First-principles data

r²SCAN run on alpha-Ga2O3 (R-3c), Ni on Ga's site, charge -1, 2 unpaired electrons finished: on-site IFC of Ni (softest axis) = 12.8 eV/Å², Ni self-force constant in the principal direction of intermediate stiffness = 15.4 eV/Å², largest eigenvalue of the on-site force-constant matrix of Ni = 15.4 eV/Å²